DFT results

GeSi11C2 in R3m, no. 160, -1.2% (0001) biaxial strain by PET-OMat-S (machine-learned potential) → energy relative to the unstrained structure 2.894 meV per atom, mean biaxial stress (tension positive) -2.224 GPa
CdMgSSe in P3m1, no. 156, +1.5% (0001) biaxial strain, out-of-plane dimension fixed by DFT (PBEsol) → energy relative to the unstrained structure 4.128 meV per atom, mean biaxial stress (tension positive) 1.755 GPa
SnPtCo2O4 in C2/m, no. 12, +1.6% (001) biaxial strain by PET-OMAD-S (machine-learned potential) → energy relative to the unstrained structure 6.045 meV per atom, mean biaxial stress (tension positive) 5.549 GPa
BiSbTe3 in R3m, no. 160, uniaxial strain ∥ [11-20]: -4.5%, transverse dimensions constant by PBE+D3(BJ) → energy relative to the unstrained structure 18.71 meV per atom, longitudinal stress in uniaxial tension (+) or compression (−) -4.043 GPa
InGa4AlP6 in R3, no. 146, -1% (0001) biaxial strain by MACE-MPA-0 (machine-learned potential) → energy relative to the unstrained structure 2.329 meV per atom, mean biaxial stress (tension positive) -1.731 GPa
MnMoCN in P-6m2, no. 187, [0001], [1-100] shear strain component = +3.38% by SevenNet-0 (machine-learned potential) → energy relative to the unstrained structure -1.575 meV per atom, τ 0.073 GPa
10H-ZnS, uniaxial strain ∥ [11-20]: +3%, transverse dimensions constant by DFT (PBEsol) → energy relative to the unstrained structure 5.916 meV per atom, longitudinal stress in uniaxial tension (+) or compression (−) 3.642 GPa
alpha-CuInSe2, -0.75% (001) biaxial strain by DFT (PBEsol) → energy relative to the unstrained structure 0.528 meV per atom, mean biaxial stress (tension positive) -0.478 GPa
AlB2-type NbB2 in P6/mmm, no. 191, +2.4% (0001) biaxial strain, out-of-plane dimension fixed by PET-OMAD-S (machine-learned potential) → energy relative to the unstrained structure 20.17 meV per atom, mean biaxial stress (tension positive) 13.99 GPa
MoGeSi in I4mm, no. 107, +2.4% (001) biaxial strain, out-of-plane dimension fixed by PET-OMat-S (machine-learned potential) → energy relative to the unstrained structure 21.68 meV per atom, mean biaxial stress (tension positive) 9.501 GPa
ZrCl3 in P63/mcm, no. 193, -1.2% (10-10) biaxial strain by PBE+D3(BJ) → energy relative to the unstrained structure 1.908 meV per atom, mean biaxial stress (tension positive) -0.787 GPa
In2Al4NP5 in Cm, no. 8, uniaxial strain ∥ [100]: +1.5%, transverse dimensions constant by PET-OMat-S (machine-learned potential) → energy relative to the unstrained structure 2.076 meV per atom, longitudinal stress in uniaxial tension (+) or compression (−) 2.158 GPa
AlN in F-43m, no. 216, under uniaxial strain of +0.75% in the [111] direction by PBE+D4 → energy relative to the unstrained structure 0.746 meV per atom, longitudinal stress in uniaxial tension (+) or compression (−) 3.183 GPa
HfPtS4 in P2/m, no. 10, +2% (100) biaxial strain by PET-MAD-S 1.6+D3(BJ) (machine-learned potential) → energy relative to the unstrained structure 6.715 meV per atom, mean biaxial stress (tension positive) 2.606 GPa
Y3TlZnP4 in P-43m, no. 215, -0.8% (001) biaxial strain by DFT (PBE) → energy relative to the unstrained structure 0.726 meV per atom, mean biaxial stress (tension positive) -0.484 GPa
In2GaAlN4 in Pm, +1.8% shear strain between [001] and [010] by GFN1-xTB (tight binding) → energy relative to the unstrained structure 0.567 meV per atom, τ 0.687 GPa
ZnSnPAs in I212121, no. 24, -1% (001) biaxial strain by DFT (PBE) → energy relative to the unstrained structure 1.514 meV per atom, mean biaxial stress (tension positive) -0.954 GPa
K2Zn6O7 in P42/mnm, no. 136, +1.5% (100) biaxial strain by DFT (PBEsol) → energy relative to the unstrained structure 1.062 meV per atom, mean biaxial stress (tension positive) 1.819 GPa
Na2SrSnO4 in P-6m2, no. 187, under uniaxial strain of +1.6% in the [0001] direction by PET-MAD-S 1.6+D3(BJ) (machine-learned potential) → energy relative to the unstrained structure 1.881 meV per atom, longitudinal stress in uniaxial tension (+) or compression (−) 2.263 GPa
hexagonal La2O3 in P-3m1, no. 164, +1.5% (10-10) biaxial strain, out-of-plane dimension fixed by PET-OMat-S (machine-learned potential) → energy relative to the unstrained structure 5.389 meV per atom, mean biaxial stress (tension positive) 3.347 GPa
SnPtTe4, sheet, +3.6% biaxial strain in its plane by DFT (PBEsol) → energy relative to the unstrained structure 23.40 meV per atom, mean in-plane stress (σxx + σyy)/2 (negative in compression) 2.145 N/m
TaVNb2S8, sheet, -1.2% biaxial strain in its plane by CHGNet 0.3.0 (machine-learned potential) → energy relative to the unstrained structure 1.675 meV per atom, mean in-plane stress (σxx + σyy)/2 (negative in compression) -0.654 N/m
Hf2ZrTiO8 in P-42m, +2.4% biaxial strain in the (001) plane, other dimensions held by MACE-MPA-0 (machine-learned potential) → energy relative to the unstrained structure 19.99 meV per atom, mean biaxial stress (tension positive) 11.34 GPa
InCu3O2 in P2, no. 3, +2.4% (001) biaxial strain by DFT (PBE) → energy relative to the unstrained structure 1.284 meV per atom, mean biaxial stress (tension positive) 0.655 GPa